Simulation summary

Calculations on a C atom (in a molecule with no bond to the surface; bonded to 2 H and 2 C; one of 2 alike) of intact adsorbed (benzene)(1,3-cyclohexadiene)ruthenium on amorphous SiO<sub>2</sub> with 4.1 OH groups/nm² (adsorption density 0.69 nm⁻²) with HSE06 ΔSCF on r²SCAN+rVV10 geometries (remark: not checked against measurements; one small patch, and a learned potential made the glass; the surface is metastable, as it has a lower form) yield a core-level C 1s binding-energy shift (relative to C bonded to 2 H and 2 C in gaseous Ru(C6H6)(chd)) of 0.00 eV.